Crystal	Case	Theory	Remark	Result
Pca2_1 HfO$_2$ (011) slab in vacuum (8 cation layers)	polar axis [001], adsorbates: F⁻ (positive face) and H⁺ (negative face), 1 each per 37 Å²	PBEsol on r2SCAN+rVV10 geometries	not checked against measurements	surface energy (mean of both faces, relative to the crystal and free HF at 0 K) 1.03 J/m²; energy relative to the bulk monoclinic (P21/c) phase and free HF at 0 K 357.4 meV per cation; energy of the crystal that it was cut from relative to the bulk monoclinic (P21/c) phase 60.0 meV per cation
Pca2_1 Hf$_{0.5}$Zr$_{0.5}$O$_2$ (001) slab in vacuum (2 cation layers)	[001] polar axis, Hf and Zr on alternating atomic planes, adsorption of 2 H$_2$O per face plus transfer of 1 H⁺ from the positive to the negative face in each 26 Å² cell	LDA on r2SCAN+rVV10 geometries	not checked against measurements	surface energy (mean of both faces, relative to the crystal and free H2O at 0 K) -0.57 J/m²; energy relative to the bulk monoclinic (P21/c) phase and free H2O at 0 K -428.9 meV per cation; energy of the crystal that it was cut from relative to the bulk monoclinic (P21/c) phase 43.9 meV per cation